Simulation summary

Formula; Symmetry; Method; Result
SbGa₃Se₄S₂; #8; HSE; computed bandgap energy 1.6 eV
PbGe₃; #12; r²SCAN; "theoretical density 6.497 g/cc; mean distance to the closest neighbouring atom 2.532 angstrom; a-axis length 14.12 angstrom; cell length b 4.237 angstrom; unit cell dimension c 7.366 angstrom; conventional unit cell angle β 99.47 degrees"